Simulation summary

compound, space group, case, functional, remark, surface energy [J/m2]
Zr3NiRuRhIn3(10-10) slab, No. 174, spin polarisation off, r²SCAN, -, 1.6
Mo2B, Fddd, (131) surface, r²SCAN, -, 3.0
Te5S(201) slab, No. 5, -, r²SCAN, -, 0.1
LiMgH3(120) slab, No. 62, -, r²SCAN, -, 0.6
VMo2(12-31) slab, No. 164, -, r²SCAN, -, 3.2
MgAlSiP3(301) slab, No. 21, -, r²SCAN, -, 0.9
Ag3CdIn4(211) slab, No. 139, -, r2SCAN+rVV10, -, 0.7
Sc3BiN, Pm-3m, (310) surface, r²SCAN, -, 1.0
Zr6Os2Ir, I4/mmm, (001) surface, r²SCAN, -, 1.6
Y5ZnSe4(001) slab, No. 87, -, r²SCAN, -, 0.7
BaOs2B2(001) slab, No. 139, -, r²SCAN, -, 0.8
D022 TaAl3(112) slab, -, -, r²SCAN, -, 1.8
RbSn2P2, R-3m, (01-18) surface, r²SCAN, -, 0.4
ordered Hg0.75Cd0.25O(210) slab, No. 215, -, r²SCAN, -, 0.5
MnV5Cl12(01-11) slab, No. 164, -, r2SCAN+U+rVV10, may be polar, 0.6
Y5Ru2Bi(001) slab, No. 140, -, r2SCAN+rVV10, -, 0.8
Al2Zr2GeO6(BO3)2(10-3) slab, No. 5, -, r²SCAN, -, 1.3
Ta2W3Si10(114) slab, No. 139, -, r2SCAN+rVV10, -, 2.8
La2Be2O5(11-2) slab, No. 15, -, r²SCAN, may be polar, 1.2
chalcopyrite ZnSiN2(102) slab, -, -, r²SCAN, -, 2.4
Co2B(001) slab, No. 140, -, r²SCAN, -, 2.8
Ti2Be3Ge(11-22) slab, No. 194, -, r²SCAN, -, 2.2
Mg6Cd2SeS7, P-4m2, (001) surface, r²SCAN, may be polar, 1.7
Ta3Ge(112) slab, No. 63, -, r²SCAN, -, 2.4
Os4AlSi3(10-14) slab, No. 146, -, r²SCAN, -, 2.6
TlI3(10-14) slab, No. 165, -, r2SCAN+rVV10, -, 0.2
Nb5TcNi2B6(100) slab, No. 8, spin polarisation off, r²SCAN, -, 3.2
V3CoBe3B2(21-30) slab, No. 189, spin polarisation off, r²SCAN, -, 3.2
In2TeO6(0001) slab, No. 149, -, r²SCAN, -, 0.9
L12 ScAl3(221) slab, No. 221, -, r²SCAN, -, 1.5
Ca6Pb2ON, Fm-3m, (100) surface, r²SCAN, -, 0.9
Na2ZnF4, Pbam, (101) surface, r²SCAN, -, 0.5